PtGe2(110)/Cu3VS4(110) stack by r2SCAN+rVV10 (remark: this method failed a lab check: work of separation) → separation work 0.94 J m⁻²